ZnGa2SiAs2P2 (space group Fmm2); r²SCAN; theoretical bandgap energy: 1.54 eV